Calculated properties

## a 5-layer stack of BN in Ab Bc Ca Ac Ba stacking, sites lettered from the bottom, anions in capitals
rev-vdW-DF2 results
remark: not checked against measurements
a (fixed at the monolayer value): 2.509 Å
interlayer binding energy per interface: 21.24 meV Å⁻²
electrostatic potential of the top vacuum region relative to the bottom one: 141.5 mV
P_2D (out of plane, positive upward): 1.253 pC/m

## 5-layer stack of MoS2 in AbA BcB CbC AcA CbC stacking, stacking listed bottom to top, anions in uppercase
optB86b-vdW results
remark: not checked against measurements
a (fixed at the monolayer value): 3.161 Å
interlayer binding energy per interface: 25.26 meV Å⁻²
electrostatic potential of the top vacuum region relative to the bottom one: -59.1 mV
P_2D (out of plane, positive upward): -0.523 pC/m

## few-layer WS2 (N = 4, stacking order AbA BcB AbA BcB), stacking listed bottom to top, anions in uppercase
optB86b-vdW results
remark: not checked against measurements
a (fixed at the monolayer value): 3.168 Å
interlayer binding energy per interface: 25.05 meV Å⁻²
electrostatic potential of the top vacuum region relative to the bottom one: -57.2 mV
P_2D (out of plane, positive upward): -0.506 pC/m